DFT results

crystal; space group; theory; remark; formation energy [eV per atom]
Rh3Pt12Cu; P4/mmm; TM; -; -0.03
As2BaO11Ta2; R-3m; MACE-MPA-0+D3(BJ) (machine-learned potential); -; -2.42
Ba9In4; I4/m; r2SCAN+SOC; doubtful: it includes the strain energy of another functional's geometry; -0.40
Co4Ir6MoRu; P-1; SevenNet-0 (machine-learned potential); -; 0.00